compound & space group & method & E_f [eV per atom] \\
\hline
trigonal NbMo2C2O2 & P-3m1 & DFT-r2SCAN & -0.95 \\
monoclinic K15BaO(CN2)7(OH) & Cm & r²SCAN+rVV10 & -0.79 \\